Task: estimate the DFT-HSE06 result for a substitutional yttrium impurity at the hafnium site paired with a substitutional carbon impurity at the oxygen site (Y_{Hf}–C_{O}) in monoclinic HfO2 (P2_1/c) (charge +2, spin 1/2, on the O site with 3 Hf at a mean 2.08 Å, about C1 symmetry, nucleus: O with 1 C at 1.41 Å and 3 Hf at 2.22 to 2.52 Å, 1.41 Å from the atom with the most spin).
Answer: p-orbital spin population in the atom's PAW sphere 0.055 electrons

Q: What does DFT-HSE06 give for C on O's site next to Ta on Hf's site in HfZrO4 (Pc) (polar orthorhombic phase, Hf and Zr in alternate (001) planes, charge 0, spin 1/2, on the O site with 2 Hf and 1 Zr at a mean 2.11 Å, about C1 symmetry, nucleus: O with 2 Zr at 2.03 to 2.15 Å and 1 Hf at 2.12 Å, 2.91 Å from the atom with the most spin) (remark: this charge is never the stable one)?
A: The p-orbital spin population in the atom's PAW sphere is 0.015 electrons.

Task: estimate the DFT-HSE06 result for Si on B's site in h-BN (P63/mmc) (at the measured lattice, charge 0, spin 1/2, about C3v symmetry, nucleus: N with 3 B at 1.45 Å, 3.08 Å from the atom with the most spin).
Answer: p-orbital spin population in the atom's PAW sphere 0.044 electrons

Task: estimate the DFT-HSE06 result for a substitutional iron impurity at the magnesium site (Fe_{Mg}) in Mg1 O1 (Fm-3m) (charge +2, spin 2, about D4h symmetry, nucleus: O with 1 Fe at 1.90 Å and 5 Mg at 2.14 to 2.39 Å, 1.9 Å from the atom with the most spin, mean of 4 alike).
Answer: p-orbital spin population in the atom's PAW sphere 0.006 electrons

Task: estimate the DFT-HSE06 result for a missing silicon atom paired with a substitutional titanium impurity at the hafnium site (v_{Si}–Ti_{Hf}) in zircon-type HfSiO4 (charge -3, spin 1/2, about Cs symmetry, nucleus: O with 2 Hf at 1.92 to 1.97 Å, 2.6 Å from the atom with the most spin).
Answer: p-orbital spin population in the atom's PAW sphere 0.015 electrons

Task: estimate the DFT-HSE06 result for Au on Ga's site in wurtzite GaN (P63mc) (charge +1, spin 3/2, about C3v symmetry, nucleus: N with 4 Ga at 1.94 to 1.95 Å, 4.92 Å from the atom with the most spin, mean of 3 alike).
Answer: p-orbital spin population in the atom's PAW sphere 0.018 electrons

Q: What does DFT-HSE06 give for a hydrogen interstitial defect paired with a substitutional calcium impurity at the aluminum site (H_{i}–Ca_{Al}) in α-Al2O3 (charge +1, spin 1/2, about C1 symmetry, nucleus: O with 4 Al at 1.86 to 1.99 Å, 2.58 Å from the atom with the most spin)?
A: The p-orbital spin population in the atom's PAW sphere is 0.024 electrons.

Task: estimate the DFT-HSE06 result for an oxygen interstitial defect paired with a substitutional scandium impurity at the silicon site (O_{i}–Sc_{Si}) in 4H-SiC (P6_3mc) (4H polytype, charge 0, spin 1/2, on the quasi-cubic site of Si, about Cs symmetry, nucleus: O with 1 C at 1.36 Å, 1 Si at 1.66 Å and 1 Sc at 2.03 Å, part of the defect, 1.36 Å from the atom with the most spin).
Answer: p-orbital spin population in the atom's PAW sphere 0.048 electrons

Task: estimate the DFT-HSE06 result for a substitutional scandium impurity at the zirconium site (Sc_{Zr}) in m-ZrO2 (charge 0, spin 1/2, about C1 symmetry, nucleus: O with 2 Zr at 2.02 to 2.05 Å and 1 Sc at 2.15 Å, 2.74 Å from the atom with the most spin) (remark: a lower, rearranged state exists).
Answer: p-orbital spin population in the atom's PAW sphere 0.025 electrons

Task: estimate the DFT-HSE06 result for a substitutional sulfur impurity at the oxygen site paired with a substitutional hafnium impurity at the silicon site (S_{O}–Hf_{Si}) in α-quartz SiO2 (P3_221) (charge +3, spin 1/2, about C1 symmetry, nucleus: O with 1 Si at 1.66 Å and 1 Hf at 1.89 Å, 2.93 Å from the atom with the most spin).
Answer: p-orbital spin population in the atom's PAW sphere 0.011 electrons

Q: What does DFT-HSE06 give for Fe on Ga's site next to Mg on Ga's site in β-Ga2O3 (C2/m) (charge 0, spin 2, on the Ga site with 6 O at a mean 2.00 Å and the Ga site with 6 O at a mean 2.00 Å, about C1 symmetry, nucleus: O with 3 Ga at 1.86 to 2.07 Å and 1 Fe at 2.10 Å, 2.1 Å from the atom with the most spin)?
A: The p-orbital spin population in the atom's PAW sphere is 0.080 electrons.

Q: What does DFT-HSE06 give for Pb on Si's site in β-Si3N4 (P63/m) (charge -1, spin 1/2, about Cs symmetry, nucleus: N with 2 Si at 1.66 Å and 1 Pb at 2.13 Å, 2.13 Å from the atom with the most spin) (remark: this charge is never the stable one)?
A: The p-orbital spin population in the atom's PAW sphere is 0.066 electrons.